Simulation summary

Crystal; Space group; System; Functional; Remark; Highest zone-center phonon [cm⁻¹]
CuTi3; Pm-3n; -; DFT (LDA); without LO-TO splitting; 301
In5AgY; P4/mmm; -; DFT (PBEsol); without LO-TO splitting; 166
Cu2ZrY; Fm-3m; -; rev-vdW-DF2; without LO-TO splitting; 183
MgInGa4S8; F-43m; -3% uniaxial strain along [111], other dimensions held; CHGNet 0.3.0 (machine-learned potential); without LO-TO splitting; 322
Al3InSc2N6; P-3m1; +0.8% biaxial strain in the (0001) plane; DFT (PBEsol); without LO-TO splitting; 723
manganese disilicide; P6_222; -; DFT (PBEsol); without LO-TO splitting; 470
Al4Ag; R-3m; -2% uniaxial strain along [11-20]; EAM (force field); without LO-TO splitting; 287
Al5P3AsSb; R3m; -; PET-OMat-S (machine-learned potential); without LO-TO splitting; 437